## a Si dangling bond (backed by three O) with B in place of the Si near the interface of SiO2 on Si0.75Ge0.25(001) strained to Si, 3.6 Å into the amorphous SiO2 from interface 2
DFT (r2SCAN) results
remark: one site in one model; shallow levels aren't counted
stable charge across the gap of Si0.75Ge0.25: 0.00 e

## β-Ga₂O₃ [No. 12], indium-iron pair (In(Ga)–Fe(Ga)), charge 0, spin 5/2, on the Ga site with 6 O at a mean 2.00 Å and the Ga site with 6 O at a mean 2.00 Å, about C1 symmetry, nucleus: O with 3 Ga at 1.86 to 2.09 Å and 1 Fe at 2.07 Å, 2.07 Å from the atom with the most spin
r2SCAN on HSE06 geometries results
quadrupole coupling eQVzz/h of ¹⁷O: -2.62 MHz
net spin on the atom (in its Voronoi cell): 0.094 electrons